{"formula": "Ir(111) (clean)", "case": "band of the antisymmetric C-H stretch of CH2 bonded to C and Ir (one mode per cell) at the reacting site after the step ZnEt* → Zn* + Et* (earlier: ZnEt2 dissociates at its bond to Et), 1.0 nm² cell", "xc": "PBEsol", "remark": "the product may have lower forms", "mean length of the stretching bonds [Å]": 1.104}
{"formula": "W(110), with half a layer of O in threefold hollows (2×1)", "case": "Mo atom (in ClMoO2; bonded to 2 O and Cl, and to 2 W of the surface) of reacted MoO2Cl2 (split into ClMoO2 (on W) and Cl (on W)), coverage 0.88 per nm²", "xc": "PBEsol ΔSCF on r2SCAN+rVV10 geometries", "remark": "its lab check passed, but had no case like this; its calibration, in a metal, may not carry over; other products may be lower; less sure for a transition metal in a compound", "core-level Mo 3d5/2 binding energy (from the Fermi level, calibrated to one measured line) [eV]": 228.85}
{"formula": "amorphous In-Ga oxide (In:Ga = 1:5)", "case": "Ga atom (with a share of the trapped electrons; neighbours O at 1.90, 1.96 and 1.96 Å; nearest metal Ga at 2.48 Å; 2.41 Å from the defect) at interstitial H (charge -1; as a hydroxyl; nearest metals Ga at 2.4 Å, Ga at 2.5 Å, In at 2.6 Å, Ga at 3.0 Å and Ga at 3.1 Å)", "xc": "LAK ΔSCF on r2SCAN geometries", "remark": "not checked against measurements; a learned potential made the glass; metals trap two of the electrons, and in HSE06 such forms are almost never as stable as charge +1; without the cell's charged background, about 0.2 eV higher per unit of positive charge", "core-level Ga 2p binding-energy shift (relative to its element's mean in the defect-free film) [eV]": -0.30}
{"formula": "initially clean Cu(110) surface with N at a coverage of 8.4 × 10¹⁴ cm⁻²", "case": "recoil ejection of N from the surface, kick along the outward normal to the N atom, which has 4 N-Cu bonds to the surface and is outermost, 0.72 nm² cell at 0 K", "xc": "r2SCAN+rVV10 on r2SCAN geometries", "remark": "the same calculation in r2SCAN missed its lab check on differences between elements' cohesive energies", "frozen-atom removal energy (to take neutral N far away with every atom frozen) [eV]": 5.58}